crystal, symmetry, functional, bulk modulus [GPa]
ordered Ta0.5Nb0.5P, "Imm2, orthorhombic", DFT-r2SCAN, 204
Pt3Co3Mo2, "Pmmm, orthorhombic", MACE-MPA-0 (machine-learned potential), 252